First-principles data

Q: What does PET-MAD-S 1.6+D3(BJ) (machine-learned potential) give for GaSb (-1% isotropic strain within the (001) plane)?
A: The frequency of the lowest Γ-point optical mode (negative values denote imaginary frequencies) is 228.9 cm^-1.

Q: What does DFT-LDA give for anatase-type ZrO<sub>2</sub> in I4<sub>1</sub>/amd, #141?
A: The frequency of the lowest Γ-point optical mode (negative values denote imaginary frequencies) is 98.38 cm^-1.

Q: What does EAM (force field) give for ordered Zr<sub>0.4</sub>Ti<sub>0.6</sub> in R-3m, #166?
A: The frequency of the lowest Γ-point optical mode (negative values denote imaginary frequencies) is 133.4 cm^-1.

Task: estimate the DFT-LDA result for InPO<sub>3</sub> in R3m, #160.
Answer: frequency of the lowest Γ-point optical mode (negative values denote imaginary frequencies) 65.06 cm^-1

Task: estimate the GGA-PBEsol result for rock-salt YAs (-2.25% strain along the [001] axis, no transverse cell relaxation).
Answer: frequency of the lowest Γ-point optical mode (negative values denote imaginary frequencies) 188.8 cm^-1

Task: estimate the GGA-PBEsol result for a 2D sheet of GeSe.
Answer: frequency of the lowest Γ-point optical mode (negative values denote imaginary frequencies) 70.71 cm^-1

Q: What does DFT-LDA give for rock-salt SrTe (+1.6% (001) biaxial strain, out-of-plane dimension fixed)?
A: The frequency of the lowest Γ-point optical mode (negative values denote imaginary frequencies) is 111.8 cm^-1.

Q: What does GGA-PBE give for a 2D sheet of GaSe?
A: The frequency of the lowest Γ-point optical mode (negative values denote imaginary frequencies) is 53.62 cm^-1.

Q: What does GGA-PBEsol give for InP (uniaxial [001] strain of +1.6%)?
A: The frequency of the lowest Γ-point optical mode (negative values denote imaginary frequencies) is 293.4 cm^-1.

Task: estimate the GGA-PBE result for BiAgRb<sub>2</sub>Cl<sub>6</sub> in P4/mmm, #123.
Answer: frequency of the lowest Γ-point optical mode (negative values denote imaginary frequencies) 11.58 cm^-1

Q: What does GGA-PBEsol give for BiCr<sub>2</sub> in I4/mmm, #139 (remark: doubtful)?
A: The frequency of the lowest Γ-point optical mode (negative values denote imaginary frequencies) is -102.8 cm^-1.

Q: What does GGA-PBEsol give for AlInZn<sub>3</sub>O<sub>6</sub> in R3m, #160 (uniaxial [0001] strain of -1%)?
A: The frequency of the lowest Γ-point optical mode (negative values denote imaginary frequencies) is 53.34 cm^-1.